{"formula": "tetragonal (P42/nmc) ZrO2 with Ce on 6.25% of the cation sites", "case": "clamped to the polar phase's (111) plane at +3% biaxial strain, in its own lowest orientation, one quasi-random Zr30Ce2O64 cell", "xc": "DFT (PBEsol)", "remark": "not checked against measurements; the tetragonal cell is distorted, and is tetragonal only on average", "calculated bandgap energy (counting any defect levels) [eV]": 2.2}
{"formula": "Al-doped wurtzite Ga₀.₇₅Sc₀.₂₅N with Al on 25% of cation sites", "case": "stress-free, one quasi-random Ga24Sc12Al12N48 cell, lowest unconstrained path found for polarization reversal in 48 formula units", "xc": "HSE06 on r²SCAN+rVV10 geometries", "calculated bandgap energy (at the transition state) [eV]": 3.8}